Calculated properties

1. MgHg3RhNi [C2/m], pressure: 12 GPa: hybrid DFT (HSE06) cell volume per atom 18.1 Å³ per atom
2. germanium diselenide [P63mc], with the lattice vectors of SnSe2: r2SCAN+rVV10 (remark: without LO-TO splitting) highest optical phonon frequency at Γ 271 1/cm